DFT results

[MGGAC] B2 Br5 Cl1 (Pm) (remark: doubtful): hole mass (harmonic mean over directions) = 3.251 m_e
[HSE06] Cr4 La1 Se8 (R-3m), spin-polarized, FM: calculated band gap = 0.00 eV
[LDA] Cd1 Pb2 S4 Sn1 (R-3m) (remark: doubtful: the gap is so narrow that the bands may be crossed or inverted): calculated band gap = 0.14 eV
[TASK] C18H10Cl2 (P-1), P = 6 GPa (remark: doubtful): mean electron mass = 4.22 m_e
[PET-OMat-S (machine-learned potential)] Ni3 Ru5 (Im-3m) (remark: doubtful: the cell is unstable against strain in DFT): elastic constant C11 = 190.9 GPa, elastic constant C12 = 280.4 GPa, elastic constant C44 = 167.0 GPa
[GGA-PBEsol] Ba1 Cd1 P2 Sr1 (Cmc2_1), cell parameters taken from BaSrZnP2: hole mass (harmonic mean over directions) = 0.330 m_e
[HSE06] Al1 Co6 Ni1 (P4/mmm) (remark: doubtful: it includes the strain energy of another functional's geometry): energy of formation = -0.22 eV/atom
[GGA-PBEsol] Hg4 S1 Se3 (C2/m), cell parameters taken from Pb4SSe3: density of states within about 0.2 eV of the Fermi level = 0.440 states/eV per atom
[HSE06] Pb3 S4 Se4 W1 (R3m): calculated smallest direct gap = 0.805 eV
[r²SCAN+D3(BJ)] C26H8Cl2F14N2O4 (P-1): shear modulus (Hill average) = 3.01 GPa, Young's modulus (Hill average) = 8.18 GPa, Poisson's ratio (Hill average) = 0.358
[HSE06] Cs2 H5 In1 (P4/mmm): energy of formation = -0.10 eV/atom
[HSE06] Br6 Ga1 Sc1 (Fm-3m): calculated band gap = 1.55 eV
[WC] Fe1 Ni2 Ti1 (I4/mmm): volume = 11.5 Å³/atom
[r²SCAN+rVV10] Co3 Pd2 (P4/mmm): volume = 12.5 Å³/atom
[r²SCAN] Fe2 Sn1 Ti1 (P4/mmm): calculated band gap = 0.00 eV
[r²SCAN] Zr6GeSi (P-6m2): density = 6.675 g/cm³, mean distance to the nearest neighbour = 2.975 Å, lattice constant a = 6.117 Å, lattice constant c = 4.975 Å, mean distance from the Ge site to its 12 nearest neighbours = 3.040 Å